- monoclinic hafnium(IV) oxide (P21/c, no. 14), iron interstitial defect, charge 0, spin 1, about C1 symmetry, nucleus: Hf with 7 O at 2.10 to 2.24 Å and 1 Fe at 2.73 Å, 2.73 Å from the atom with the most spin: HSE06 (remark: hardly checked against measurements for such a metal; the orbital term is left out, and may be large; the isotropic part lacks core polarization) ¹⁷⁷Hf HFC principal value A_ii (lowest in magnitude) -0.13 MHz, intermediate-magnitude principal value of the ¹⁷⁷Hf hyperfine tensor 1.71 MHz, hafnium-177 hyperfine interaction tensor eigenvalue farthest from zero -6.84 MHz